Simulation summary

According to DFT (LDA), monoclinic Cu4Zn8Sn (space group C2/m) has a density of states within about 0.4 eV of the Fermi level of 0.288 states/eV per atom. According to DFT-PBEsol, Ga-site In in tetragonal Y2ScGa2 (space group P4/mbm) (1 of 12 replaced) has a density of states within about 0.4 eV of the Fermi level of 1.038 states/eV per atom. At the hybrid DFT (HSE06) level, tetragonal Mo3Pt2Cu3 (space group P-4m2) shows a density of states within about 0.4 eV of the Fermi level of 0.424 states/eV per atom. According to r²SCAN+D3(BJ)+SOC, a neutral vacancy on the Ru sublattice in tetragonal LaRu2In2B (space group P4/mmm) (cell size N_atoms = 24) has a density of states within about 0.4 eV of the Fermi level of 0.466 states/eV per atom. According to DFT (r2SCAN), a neutral Sr-on-Ti antisite defect in cubic Sr4ScTi3O12 (space group Im-3m) (cell size N_atoms = 40) has a density of states within about 0.4 eV of the Fermi level of 0.464 states/eV per atom. According to HISS, BaAgSn (space group P213) has a density of states within about 0.4 eV of the Fermi level of 0.468 states/eV per atom. At the DFT-PBEsol level, monoclinic Sc5Bi2Sb2Te (space group C2/m) shows a density of states within about 0.4 eV of the Fermi level of 0.336 states/eV per atom and an energy of mixing from Sc5Bi4Te and Sc5Sb4Te in the I4/m structure of 1.234 meV/atom. At the hybrid DFT (HSE06) level, neutral B in an interstitial position in monoclinic Ba3Au2In7 (space group C2/m) (cell size N_atoms = 36) shows a density of states within about 0.4 eV of the Fermi level of 0.376 states/eV per atom. According to HISS, Rh-site Sb in A15 Nb3Rh (1 of 8 replaced) has a density of states within about 0.4 eV of the Fermi level of 0.526 states/eV per atom. According to WC, vanadium-site Au in D022 VAl3 (20% Au substitution) has a density of states within about 0.4 eV of the Fermi level of 0.416 states/eV per atom. At the DFT-PBEsol level, orthorhombic TaW5As6 (space group Amm2) shows a density of states within about 0.4 eV of the Fermi level of 0.559 states/eV per atom and an energy of mixing from WAs and TaAs in the Cmcm structure of 11.15 meV/atom. At the r²SCAN+SOC level, Ca-site Pb in cubic Ca3TlN (space group Pm-3m) (1 of 24 replaced) shows a density of states within about 0.4 eV of the Fermi level of 0.565 states/eV per atom.